DFT results

compound & symmetry & case & theory & shear modulus μ [GPa] & Young's modulus E [GPa] \\
\hline
LaNi$_2$GaGe & I4mm, #107 & - & DFT-r2SCAN & 28 & 78 \\
HfCrGe & Pnma & - & DFT-PBE & 75 & 187 \\
GdTh$_2$Sb$_3$ & P6$_3$/mmc, #194 & - & r²SCAN+rVV10 & 36 & 94 \\
Ni$_6$SiAs$_2$ & P$\bar{6}$2m, #189 & - & DFT-PBE & 43 & 119 \\
LuNiAs & P6$_3$/mmc, #194 & non-spin-polarized & DFT-r2SCAN & 55 & 143 \\
γ-MnO(OH) & P2$_1$/c, #14 & - & r²SCAN+U & 70 & 174 \\
alpha-quartz-type BeF$_2$ & - & - & DFT-r2SCAN & 25.4 & 56 \\
SrBCF & Cmce, #64 & - & DFT-r2SCAN & 72 & 178 \\
Cs$_2$NaGdP$_2$ & Ibam, #72 & - & DFT-r2SCAN & 11 & 29 \\
OsSbAs & Pmn2$_1$, #31 & - & DFT-r2SCAN & 112 & 272 \\
α-RuP4 & P21/c & - & DFT-PBE & 103 & 252 \\
Nb$_2$CrB$_6$ & P6/mmm, #191 & - & DFT-r2SCAN & 202.9 & 484 \\
EuSiF$_6$ & R$\bar{3}$, #148 & - & DFT-r2SCAN & 11 & 28 \\
LiB & P6$_3$/mmc, #194 & - & DFT-r2SCAN & 35 & 90 \\
nevskite (BiSe) & - & - & r²SCAN+rVV10 & 19 & 47 \\
MgNiGe & F-43m & - & DFT-r2SCAN & 40 & 105 \\